Formula	Symmetry	System	experiment	Functional	Result
dolomite CaMgC2O6	-	+0.5% uniaxial strain parallel to [0001]	-	DD-RSH-CAM	calculated band gap E_g 10.17 eV
SnPbCdO2Cl2	Cm	-	-	rVV10	E_form -1.38 eV/atom
Ag2CdGeS2Te2	Fmm2	-	-	HISS	calculated min. direct gap 1.057 eV
KPN2	Fd-3m	-	-	DFT (PBEsol)	incompressibility 176 GPa
chalcopyrite zinc silicon nitride	-	biaxial ε_∥ = +1%, (110) plane	-	LDA+U	calculated band gap E_g 3.34 eV
AuBS2	I-42d	-	-	RPA@r2SCAN	E_form -0.21 eV/atom
Ti3Se2Te4	P-3m1	-	-	r2SCAN+D3(BJ)	cell volume per atom 25.1 Å³/atom
Mo3W2Ru	P4/mmm	-	-	optB88-vdW	cell volume per atom 15.7 Å³/atom
WMo8	I4/mmm	biaxial ε_∥ = +3.6%, (100) plane	-	DFT (r2SCAN)	unit cell dimension c 3.267 Å; volumetric mass density 10.67 g/cm^3; mean nearest-neighbor separation 2.776 Å; smallest first-neighbour distance of tungsten 2.776 Å; maximum distance from W to its first-shell neighbors 2.776 Å; out-of-plane strain ε_⊥ for the (100) orientation -2.175 %
Ta5W2	R-3m	-	-	DFT (PBEsol)	DOS near E_F (about ±0.2 eV) 0.967 states/eV per atom; shear modulus (VRH average) 81.35 GPa; VRH Young's modulus 218.9 GPa; stiffness matrix element C11 340.5 GPa; stiffness matrix element C12 183.4 GPa; stiffness matrix element C13 175.4 GPa
ordered Mg0.4Zn0.6O	I-4m2	-	Mg0.4Zn0.6O (alloy, wurtzite, P63mc): optical gap = 4.35 eV (film, 298 K, approximate, excitonic absorption edge, barrier layers, optical transmittance)	DFT (LDA)	calculated band gap E_g 1.64 eV
CaTlSbCl6	P312	-	-	r2SCAN+SOC	directional harmonic mean hole mass ⟨1/m_h*⟩⁻¹ 1.499 m_0